vdW-DF-cx gives WTi2SnS8 (space group C2/m) (+2% uniaxial strain along [001]) a calculated band gap of 0.00 eV.
PBE0 gives zinc-blende SiSn (uniaxial strain ∥ [111]: -1%) a calculated band gap of 1.53 eV.
PBE+D3(BJ) predicts that cadmium oxide (space group P6₃/mmc) has a calculated band gap of 0.00 eV. In experiments on CdO (rocksalt, Fm-3m), the band gap is 0.84 eV (300 K, indirect).
HSE06@PBE predicts that lead aluminum hafnium oxide (PbAl₂HfO₆) (space group P4/mmm) has a calculated band gap of 3.51 eV.
AM05 gives titanium indium nitride (Ti₃InN₄) (space group Pm3̄m) a calculated band gap of 0.00 eV.
DFT (PBEsol) predicts that ilmenite-type MnGeO3 (space group R-3) (+1.6% biaxial strain in the (0001) plane) (remark: doubtful) has a calculated band gap of 0.87 eV.
DFT (r2SCAN) predicts that intermetallic MnCoPtNi (space group Pmmm) (biaxially strained by +4.5% in the (001) plane) has a calculated band gap of 0.00 eV.
DFT (r2SCAN) predicts that PbO (space group P42/mmc) has a calculated band gap of 0.00 eV. When PbO (α, P4/nmm) is measured, the band gap is 1.96 eV (direct).